{"formula": "IrO₂", "sg": "P4₂/mnm, no. 136", "case": "Be(O) center", "xc": "RPBE on r²SCAN geometries", "remark": "not checked against measurements", "dissolution energy of Be with bulk Be and O₂ as reference states [eV]": 1.43}
{"formula": "Nb₄N₃", "sg": "I4/mmm, no. 139", "case": "Bᵢ center, lowest-energy site, B coordinated by 6 Nb, relative to α-rhombohedral B", "xc": "r²SCAN", "remark": "not checked against measurements", "dissolution energy neglecting zero-point vibrations [eV]": -0.73}
{"formula": "additional vanadium atom in the amorphous Hf₄₁Si₁₁N₄₈ matrix", "case": "relaxed from the largest voids, site-averaged", "xc": "r²SCAN", "remark": "not checked against measurements; a learned potential made the glass", "E_sol vs. bulk V [eV]": 0.36}
{"formula": "HfC", "sg": "Fm3̄m, no. 225", "case": "Al(Hf) center", "xc": "PBEsol on r²SCAN geometries", "remark": "not checked against measurements", "dissolution energy of Al with elemental bulk Al and Hf as reference states [eV]": 4.03}
{"formula": "WN", "sg": "Pm3̄m, no. 221", "case": "Ge(N) center, chemical potentials bounded by the elemental phases or spontaneous vacancy formation, competing compounds not considered", "xc": "RPBE on r²SCAN geometries", "remark": "not checked against measurements", "defect formation energy of dissolved Ge, W-rich chemical potentials, bulk Ge reference [eV]": 3.92, "defect formation energy of dissolved Ge, N-rich chemical potentials, bulk Ge reference [eV]": 4.40}
{"formula": "CoSi", "sg": "P213", "case": "Br trapped at a vacancy of Co, Br next to 7 Si and 6 Co, including the vacancy's formation, Br taken from HBr with release of H2, removed Co referred to the pure element", "xc": "PBEsol on rescaled r²SCAN geometries", "remark": "not checked against measurements", "dissolution energy neglecting zero-point vibrations [eV]": 8.08, "energy of solution corrected for zero-point vibrations using r2SCAN frequencies [eV]": 8.08}
{"formula": "additional germanium atom in the amorphous Ru₇₀Ta₃₀ matrix", "case": "relaxed from the largest voids, site-averaged", "xc": "r²SCAN", "remark": "not checked against measurements; a learned potential made the glass", "E_sol vs. bulk Ge [eV]": -0.48}
{"formula": "TaN", "sg": "P6̄2m, no. 189", "case": "He trapped at a vacancy of Ta, lowest of the inequivalent Ta sites, He coordinated by 6 N and 2 Ta, vacancy formation included, He from He gas, removed Ta referenced to the pure element", "xc": "r²SCAN+rVV10 on rescaled r²SCAN geometries", "remark": "not checked against measurements", "dissolution energy neglecting zero-point vibrations [eV]": 4.24, "energy of solution corrected for zero-point vibrations using r2SCAN frequencies [eV]": 4.34}
{"formula": "MoSi₂", "sg": "I4/mmm, no. 139", "case": "Hf(Si) center, chemical potentials bounded by the elemental phases or spontaneous vacancy formation, competing compounds not considered", "xc": "r²SCAN", "remark": "not checked against measurements; may not be converged with the cell's size", "defect formation energy of dissolved Hf, Mo-rich chemical potentials, bulk Hf reference [eV]": 0.99, "defect formation energy of dissolved Hf, Si-rich chemical potentials, bulk Hf reference [eV]": 1.69}
{"formula": "additional cobalt atom in the amorphous LaAlO₃ matrix", "case": "charge state 0, averaged over the lowest-energy site in each cell", "xc": "HSE06 on r²SCAN geometries", "remark": "not checked against measurements; a learned potential made the glass", "E_sol (ref. free Co atom) [eV]": -1.20}
{"formula": "single Ni impurity atom in glassy SiO₂ with 1 OH group to 6 Si", "case": "in charge state +2, E_F = (E_VBM + E_CBM)/2, averaged over the most favourable site per cell", "xc": "DD-PBE0 on r²SCAN geometries", "remark": "not checked against measurements; the glass is a bond-switching model", "E_sol (ref. free Ni atom) [eV]": -2.46}
{"formula": "V₂N", "sg": "P3̄1m, no. 162", "case": "Ga(V) center, chemical potentials bounded by the elemental phases or spontaneous vacancy formation, competing compounds not considered", "xc": "PBEsol on r²SCAN geometries", "remark": "not checked against measurements", "defect formation energy of dissolved Ga, V-rich chemical potentials, bulk Ga reference [eV]": 2.68, "defect formation energy of dissolved Ga, N-rich chemical potentials, bulk Ga reference [eV]": 0.99}
{"formula": "HfB₂", "sg": "P6/mmm, no. 191", "case": "Be(Hf) center, chemical potentials bounded by the elemental phases or spontaneous vacancy formation, competing compounds not considered", "xc": "r²SCAN", "remark": "not checked against measurements; may not be converged with the cell's size", "defect formation energy of dissolved Be, Hf-rich chemical potentials, bulk Be reference [eV]": 4.36, "defect formation energy of dissolved Be, B-rich chemical potentials, bulk Be reference [eV]": 1.15}
{"formula": "additional hafnium atom in the amorphous Si₃N₄ matrix", "case": "in charge state +4, E_F = (E_VBM + E_CBM)/2, averaged over the most favourable site per cell", "xc": "HSE06 on r²SCAN geometries", "remark": "not checked against measurements; a learned potential made the glass; the guest binds to a flaw of the glass in some cells", "E_sol (ref. free Hf atom) [eV]": -4.35}
{"formula": "W₂C", "sg": "P3̄1m, no. 162", "case": "Cl trapped at a vacancy of W, Cl in V_W (3 W, 5 C nearby), displaced host C, solution energy with vacancy formation, μ_Cl from Cl₂(g), μ_W = elemental W", "xc": "PBEsol on rescaled r²SCAN geometries", "remark": "not checked against measurements", "dissolution energy neglecting zero-point vibrations [eV]": 3.08, "energy of solution corrected for zero-point vibrations using r2SCAN frequencies [eV]": 3.12}
{"formula": "Ni₂Si", "sg": "Pnma, no. 62", "case": "Snᵢ center", "xc": "optB86b-vdW on r²SCAN geometries", "remark": "not checked against measurements; it pushes an atom of Si off its site", "E_sol(Sn) vs. bulk Sn [eV]": 4.91}